Calculated properties

formula, space group, system, method, result
Fe3Ni8, No. 123, -, r2SCAN meta-GGA, compression modulus 210 GPa
CoGeSc, No. 62, -, r2SCAN meta-GGA, ρ_calc 6.34 g/cc; energy above the convex hull of competing phases -50 meV per atom; cohesive energy per atom 4.90 eV atom⁻¹; total density of states (TDOS) at E_F 0.29 per eV per atom
BiS6Sb3, No. 160, (0001) surface, band alignment in G0W0 (on r²SCAN's bands), IP (G0W0) 6.35 eV; one-shot GW electron affinity at the most stable facet 5.49 eV
AuInSe2, No. 121, -, HSE06 hybrid DFT, theoretical E_gap 2.34 eV
Cu4Te4Zr, No. 121, -, r²SCANh, formation energy per atom -0.46 eV atom⁻¹
CdO3Zn2, No. 9, -, r²SCAN+rVV10, ρ_calc 6.21 g/cc; energy above the convex hull of competing phases 57 meV per atom; cohesive energy per atom 3.70 eV atom⁻¹
YZnPO, R-3m, -, "derived from HSE06, and from the study of doping limits (r²SCAN, against HSE06's band edges)", Fermi energy range ΔE_F between the two doping limits 2.08 eV
B2BaMnO5, No. 14, -, r²SCAN+U, formation energy per atom -2.78 eV atom⁻¹
ordered SnTe0.25Se0.75, No. 31, (010) surface, band alignment in G0W0 (on r²SCAN's bands), IP (G0W0) 4.60 eV; one-shot GW electron affinity at the most stable facet 4.20 eV
HgMg2Se3, No. 9, substitutional Li impurity at the Hg site (Li_Hg), "the study of a defect (r²SCAN+rVV10, against HSE06's band edges, with one trapped carrier's self-interaction removed)", ΔE_f of the defect at midgap under optimal growth conditions for its formation 0.34 eV
Ni7Ge4, Imm2, -, r2SCAN meta-GGA, formation energy per atom -0.24 eV atom⁻¹
orthorhombic InLaO3, -, -, r2SCAN meta-GGA, electronic contribution to the dielectric constant 4.48; lowest zone-center optical phonon frequency 75 1/cm; highest Γ-point phonon frequency including LO–TO splitting 611 1/cm